Calculated properties

HSE run on a-InGaZnO₄ containing one V_O (cooling rate = 270 K/ps), 168-atom sample no. 1, Fermi level at the conduction band minimum, against ½O2 (remark: a learned potential made the glass; not checked against measurements; the highest saddle's energy is only estimated; corrected for the glass's own relaxation) finished: sum of the lowest formation energy and the long-range migration barrier, charge +2 = 3.90 eV